Calculated properties

r2SCAN+rVV10 gives CuSb2Xe4F20 in I-4, no. 82 a mean phonon frequency (Cu) of 212 cm-1, a mean phonon frequency (Sb) of 241 cm-1, a mean phonon frequency (Xe) of 110 cm-1 and a mean phonon frequency (F) of 293 cm-1.
r²SCAN predicts that Mg2SnGeP4 in I-4 has a highest polar longitudinal frequency of 404 cm-1.